First-principles data

When gaseous AlMe3(SMe2) (name: (dimethyl sulfide)trimethylaluminium) is calculated with binary-encounter-Bethe (BEB) theory on Hartree-Fock orbitals with an ωB97M-V threshold (remark: not checked against measurements), the total electron-impact ionization cross section at 10 eV is 0.378 Å², the total electron-impact ionization cross section at 12 eV is 1.34 Å², the total electron-impact ionization cross section at 15 eV is 3.50 Å², the total electron-impact ionization cross section at 20 eV is 8.59 Å², the total electron-impact ionization cross section at 30 eV is 15.6 Å² and the total electron-impact ionization cross section at 50 eV is 21.1 Å².
We ran binary-encounter-Bethe (BEB) theory on Hartree-Fock orbitals with an ωB97M-V threshold on gaseous WF2Cl3 (name: trichlorodifluorotungsten) (remark: not checked against measurements; Hartree-Fock's electronic state may differ from DFT's) and found that its total electron-impact ionization cross section at 10 eV is 0.0402 Å², its total electron-impact ionization cross section at 12 eV is 0.177 Å², its total electron-impact ionization cross section at 15 eV is 1.09 Å², its total electron-impact ionization cross section at 20 eV is 3.88 Å², its total electron-impact ionization cross section at 30 eV is 8.47 Å² and its total electron-impact ionization cross section at 50 eV is 12.6 Å².
When gaseous InMe2(SMe) (name: (methanethiolato)dimethylindium) is calculated with binary-encounter-Bethe (BEB) theory on Hartree-Fock orbitals with an ωB97M-V threshold (remark: not checked against measurements), the total electron-impact ionization cross section at 10 eV is 0.432 Å², the total electron-impact ionization cross section at 12 eV is 1.50 Å², the total electron-impact ionization cross section at 15 eV is 3.26 Å², the total electron-impact ionization cross section at 20 eV is 7.15 Å², the total electron-impact ionization cross section at 30 eV is 12.2 Å² and the total electron-impact ionization cross section at 50 eV is 16.2 Å².
We ran binary-encounter-Bethe (BEB) theory on Hartree-Fock orbitals with an ωB97M-V threshold on gaseous SbH2(NCO) (name: dihydrido(isocyanato)antimony) (remark: not checked against measurements) and found that its total electron-impact ionization cross section at 10 eV is 0.0323 Å², its total electron-impact ionization cross section at 12 eV is 0.418 Å², its total electron-impact ionization cross section at 15 eV is 1.37 Å², its total electron-impact ionization cross section at 20 eV is 3.20 Å², its total electron-impact ionization cross section at 30 eV is 6.04 Å² and its total electron-impact ionization cross section at 50 eV is 8.33 Å².
When gaseous TiCl3(NH3) (name: amminetrichlorotitanium) is calculated with binary-encounter-Bethe (BEB) theory on Hartree-Fock orbitals with an ωB97M-V threshold (remark: not checked against measurements; its ionization threshold is unsure; Hartree-Fock's electronic state may differ from DFT's), the total electron-impact ionization cross section at 10 eV is 0.164 Å², the total electron-impact ionization cross section at 12 eV is 0.347 Å², the total electron-impact ionization cross section at 15 eV is 2.18 Å², the total electron-impact ionization cross section at 20 eV is 5.84 Å², the total electron-impact ionization cross section at 30 eV is 10.7 Å² and the total electron-impact ionization cross section at 50 eV is 14.6 Å².
When gaseous SnMe3(GeH3) (name: (germyl)trimethyltin) is calculated with binary-encounter-Bethe (BEB) theory on Hartree-Fock orbitals with an ωB97M-V threshold (remark: not checked against measurements), the total electron-impact ionization cross section at 10 eV is 0.210 Å², the total electron-impact ionization cross section at 12 eV is 1.01 Å², the total electron-impact ionization cross section at 15 eV is 2.95 Å², the total electron-impact ionization cross section at 20 eV is 7.36 Å², the total electron-impact ionization cross section at 30 eV is 13.1 Å² and the total electron-impact ionization cross section at 50 eV is 17.1 Å².
When gaseous AlOI (name: iodooxoaluminium) is calculated with binary-encounter-Bethe (BEB) theory on Hartree-Fock orbitals with an ωB97M-V threshold (remark: not checked against measurements), the total electron-impact ionization cross section at 10 eV is 0.0554 Å², the total electron-impact ionization cross section at 12 eV is 0.518 Å², the total electron-impact ionization cross section at 15 eV is 2.10 Å², the total electron-impact ionization cross section at 20 eV is 4.50 Å², the total electron-impact ionization cross section at 30 eV is 7.26 Å² and the total electron-impact ionization cross section at 50 eV is 9.16 Å².
We ran binary-encounter-Bethe (BEB) theory on Hartree-Fock orbitals with an ωB97M-V threshold on gaseous TaOCl2 (name: dichlorooxotantalum) (remark: not checked against measurements; Hartree-Fock's electronic state may differ from DFT's) and found that its total electron-impact ionization cross section at 10 eV is 0.0665 Å², its total electron-impact ionization cross section at 12 eV is 0.231 Å², its total electron-impact ionization cross section at 15 eV is 0.997 Å², its total electron-impact ionization cross section at 20 eV is 3.67 Å², its total electron-impact ionization cross section at 30 eV is 7.21 Å² and its total electron-impact ionization cross section at 50 eV is 10.2 Å².
When gaseous WCl5(AsH3) (name: (arsine)pentachlorotungsten) is calculated with binary-encounter-Bethe (BEB) theory on Hartree-Fock orbitals with an ωB97M-V threshold (remark: not checked against measurements; its ionization threshold is unsure; Hartree-Fock's electronic state may differ from DFT's), the total electron-impact ionization cross section at 10 eV is 0.120 Å², the total electron-impact ionization cross section at 12 eV is 0.383 Å², the total electron-impact ionization cross section at 15 eV is 2.64 Å², the total electron-impact ionization cross section at 20 eV is 8.51 Å², the total electron-impact ionization cross section at 30 eV is 16.4 Å² and the total electron-impact ionization cross section at 50 eV is 22.6 Å².
We ran binary-encounter-Bethe (BEB) theory on Hartree-Fock orbitals with an ωB97M-V threshold on gaseous PdI2 (name: palladium diiodide) (remark: not checked against measurements; Hartree-Fock's electronic state may differ from DFT's) and found that its total electron-impact ionization cross section at 10 eV is 0.355 Å², its total electron-impact ionization cross section at 12 eV is 1.81 Å², its total electron-impact ionization cross section at 15 eV is 4.33 Å², its total electron-impact ionization cross section at 20 eV is 7.98 Å², its total electron-impact ionization cross section at 30 eV is 12.2 Å² and its total electron-impact ionization cross section at 50 eV is 14.9 Å².
When gaseous GeMe3(iPr) (name: isopropyltrimethylgermane) is calculated with binary-encounter-Bethe (BEB) theory on Hartree-Fock orbitals with an ωB97M-V threshold (remark: not checked against measurements), the total electron-impact ionization cross section at 10 eV is 0.127 Å², the total electron-impact ionization cross section at 12 eV is 0.689 Å², the total electron-impact ionization cross section at 15 eV is 2.27 Å², the total electron-impact ionization cross section at 20 eV is 7.04 Å², the total electron-impact ionization cross section at 30 eV is 13.9 Å² and the total electron-impact ionization cross section at 50 eV is 19.4 Å².
When gaseous WOBr (name: bromooxotungsten) is calculated with binary-encounter-Bethe (BEB) theory on Hartree-Fock orbitals with an ωB97M-V threshold (remark: not checked against measurements; Hartree-Fock's electronic state may differ from DFT's), the total electron-impact ionization cross section at 10 eV is 0.0961 Å², the total electron-impact ionization cross section at 12 eV is 0.384 Å², the total electron-impact ionization cross section at 15 eV is 1.68 Å², the total electron-impact ionization cross section at 20 eV is 4.04 Å², the total electron-impact ionization cross section at 30 eV is 6.95 Å² and the total electron-impact ionization cross section at 50 eV is 9.13 Å².